orthorhombic KCd2F5 (100) in Immm, film 5.2 angstroms in thickness by HSE → theoretical band gap 4.81 eV